DFT results

[DFT-r2SCAN] Ta impurity in the Σ5 (001) twist GB of fcc Ir, ground-state solute position, one solute per 0.74 nm² of boundary: nearest Ir neighbour distance from the Ta solute = 2.65 Å, Bader charge of solute Ta = 1.78 e, tantalum solute atomic volume from Voronoi analysis = 14.4 Å^3